When the reaction Cl* + aniline → NHPh* + HCl on chlorinated monoclinic HfO₂(-111) surface with 2.3 terminal and 6.9 bridging Cl atoms per nm² (1.31 nm² surface unit cell, gas-phase pressure of 10 Pa) is calculated with transition-state theory on rev-vdW-DF2//r2SCAN+rVV10 (remark: this method missed its lab check on sticking probabilities; a lower path may exist; includes the strain of a crowded layer; the saddle may be that of another motion), the Arrhenius activation energy of the surface reaction starting from the adsorbed state at 250 °C is 1.47 eV, the log10 of the rate constant from the adsorbed state in s⁻¹ at 250 °C is -2.9, the log10 k_r (reverse reaction, k_r in s⁻¹) at 250 °C is 7.0 and the log10 of the reaction probability at 250 °C is -15.4.
When the reaction Mo(PhEt)2 → Mo(PhEt)* + PhEt (Mo(PhEt)2 = bis(ethylbenzene)molybdenum) on methylated a-SiO₂ slab modeling SiOCH, bearing 2.8 Si-CH₃ groups and 1.4 OH groups per nm² (1.45 nm² surface unit cell, gas-phase pressure of 10 Pa) is calculated with transition-state theory on ωB97M-V//r2SCAN+rVV10 (remark: r2SCAN+rVV10 missed its lab check on sticking probabilities; a higher saddle may lie on the way; a lower path may exist; an approximate top, which may be no true saddle; one patch of a glass that a learned potential made; the saddle covers only part of the step; the saddle may be that of another motion; the slab may have a lower form), the Arrhenius activation energy of the surface reaction starting from the adsorbed state at 250 °C is 2.34 eV, the log10 k_r (reverse reaction, k_r in s⁻¹) at 250 °C is 12.3 and the log10 of the reaction probability at 250 °C is -20.5.
When the reaction Ru(tmm)(CO)3 → Ru(tmm)(CO)2* + CO* (Ru(tmm)(CO)3 = tricarbonyl(trimethylenemethane)ruthenium) at a full inhibitor layer of p-toluidine (bound by toluidine → C7H8N* + ½ H2; 4.0 per nm²) on bare (111) face of copper (1.48 nm² surface unit cell, gas-phase pressure of 10 Pa) is calculated with transition-state theory on r2SCAN+rVV10 (remark: not checked against measurements; a surface atom is drawn up, over an unknown barrier; an unconfirmed saddle; the inhibitors move aside, over an unknown barrier; with estimated vibrations), the Arrhenius activation energy of the surface reaction starting from the adsorbed state at 250 °C is 2.04 eV, the log10 of the pre-exponential factor for the reaction from the adsorbed state in s⁻¹ at 250 °C is 12.6, the log10 of the rate constant from the adsorbed state in s⁻¹ at 250 °C is -7.0, the log10 k_r (reverse reaction, k_r in s⁻¹) at 250 °C is 8.1 and the log10 of the site-normalised forward rate (s⁻¹) at 250 °C, reverse step neglected is -17.4.
When the reaction CHO2* + H2 → HCOOH + H* at a full inhibitor layer of HCOOH (bound by HCOOH → CHO2* + ½ H2; 7.4 per nm²) on bare (110) face of tungsten (1.48 nm² surface unit cell, gas-phase pressure of 10 Pa) is calculated with transition-state theory on r2SCAN+rVV10 (remark: this method missed its lab check on layers' densities and losses; a higher saddle may lie on the way), the Arrhenius activation energy of the surface reaction starting from the adsorbed state at 250 °C is 0.91 eV, the log10 of the pre-exponential factor for the reaction from the adsorbed state in s⁻¹ at 250 °C is 11.7, the log10 of the rate constant from the adsorbed state in s⁻¹ at 250 °C is 2.9, the log10 k_r (reverse reaction, k_r in s⁻¹) at 250 °C is 12.7 and the log10 of the reaction probability at 250 °C is -16.3.
When the reaction Ru(EtCp)* + H2 → RuH(EtCp)* + H* (with that H on an atom that held the fragment) on amorphous Si3N4 with 4.3 NH2 and 4.3 NH per nm², carrying the product of N-H* + Ru(EtCp)(NC4H4) → N-Ru(EtCp)* + pyrrole (1.16 nm² surface unit cell, gas-phase pressure of 10 Pa) is calculated with transition-state theory on rev-vdW-DF2//r2SCAN+rVV10 (remark: not checked against measurements; a higher saddle may lie on the way; a lower path may exist; its edge-sharing tetrahedra may be unusually reactive; one patch of a glass that a learned potential made; the precursor's own reaction is doubtful; the slab has a lower form), the Arrhenius activation energy of the surface reaction starting from the adsorbed state at 250 °C is 0.98 eV, the log10 of the rate constant from the adsorbed state in s⁻¹ at 250 °C is 1.0, the log10 k_r (reverse reaction, k_r in s⁻¹) at 250 °C is 4.4 and the log10 of the site-normalised forward rate (s⁻¹) at 250 °C, reverse step neglected is -6.6.
We ran transition-state theory on r2SCAN+rVV10 on the reaction Ru(acac)2(CO)2 → C12H13O6Ru* + H* (by C-H scission, with the H going to the surface's N; Ru(acac)2(CO)2 = bis(acetylacetonato)dicarbonylruthenium) at a full inhibitor layer of butanethiol (bound by BuSH → C4H9S* + ½ H2; 5.6 per nm²) on clean (100)-oriented TiN surface (1.78 nm² surface unit cell, gas-phase pressure of 10 Pa) (remark: not checked against measurements; from a constrained structure, not a true saddle; the inhibitors move aside, over an unknown barrier; the reference layer relaxed to a lower form; with estimated vibrations) and found that its Arrhenius activation energy of the surface reaction starting from the adsorbed state at 250 °C is 5.28 eV, its log10 of the pre-exponential factor for the reaction from the adsorbed state in s⁻¹ at 250 °C is 9.7, its log10 of the rate constant from the adsorbed state in s⁻¹ at 250 °C is -41.1 and its log10 of the reaction probability at 250 °C is -56.4.
When the reaction Ru(EtCp)2 → C14H17Ru* + H* (by C-H scission, on the surface's metal atoms; Ru(EtCp)2 = bis(ethylcyclopentadienyl)ruthenium) at a full inhibitor layer of butanethiol (bound by BuSH → C4H9S* + ½ H2; 5.7 per nm²), less one molecule per cell, on ruthenium (0001) surface with an ordered (2×2) oxygen adlayer in hcp hollows at 1/4 monolayer coverage (1.76 nm² surface unit cell, gas-phase pressure of 10 Pa) is calculated with transition-state theory on rev-vdW-DF2//r2SCAN+rVV10 (remark: not checked against measurements; an unconfirmed saddle; the reference layer relaxed to a lower form; with estimated vibrations), the Arrhenius activation energy of the surface reaction starting from the adsorbed state at 250 °C is 1.75 eV, the log10 of the rate constant from the adsorbed state in s⁻¹ at 250 °C is -2.8 and the log10 of the reaction probability at 250 °C is -17.0.
We ran transition-state theory on HSE06-D3(BJ)//r2SCAN+rVV10 on the reaction MoO2Cl2 → MoOCl2* + O* on 2×1 reconstruction of Si(100) with one NH₂ and one H coadsorbed on each dimer and NH₂ at the same end of every dimer in a row (1.18 nm² surface unit cell, gas-phase pressure of 10 Pa) (remark: r2SCAN+rVV10 missed its lab check on sticking probabilities; an approximate top, which may be no true saddle; its electronic state is in doubt; with estimated vibrations) and found that its Arrhenius activation energy of the surface reaction starting from the adsorbed state at 250 °C is 0.53 eV, its log10 of the rate constant from the adsorbed state in s⁻¹ at 250 °C is 7.8, its log10 k_r (reverse reaction, k_r in s⁻¹) at 250 °C is -7.5 and its log10 of the reaction probability at 250 °C is -0.1.